r2SCAN+rVV10 gives the reaction SiH3* → SiH* + H2(g) (elimination from an adsorbed fragment; the group's H leaves with one of its own H atoms) at the two atoms of one dimer (Ge-SiH3 and Ge-H) on otherwise H-terminated Si(001)-(2×1) (2.36 nm² supercell) (remark: other bonds change too) a ΔE_ZPE of the reaction, with the products at infinite separation of -0.17 eV.

r2SCAN+rVV10 gives the etch step (*Si)2(*SiF)GeF → the surface without it + GeF2(g) (GeF2 leaving, with its neighbour's F; Ge in place of the reacting Si atom) on Si(100)(2×1)-F, one F atop each dimer atom (1.18 nm² supercell) (remark: for the first to leave a perfect terrace) a ZPE(separated products) − ZPE(reactants) of -0.13 eV.